First-principles data

zincblende gallium(III) arsenide, Ti-on-Ga substitution (Ti_{Ga}), charge -1, spin 1, about Td symmetry, nucleus: As with 3 Ga at 2.42 to 2.43 Å and 1 Ti at 2.54 Å, 2.54 Å from the atom with the most spin, mean of 4 alike; hybrid DFT (HSE06) (remark: the isotropic part lacks core polarization; in a test radical the isotropic part was over 25% off the all-electron value); A_iso(⁷⁵As) -45.9 MHz; axial component T of the As-75 hyperfine tensor (A∥ = a_iso + 2T) -1.59 MHz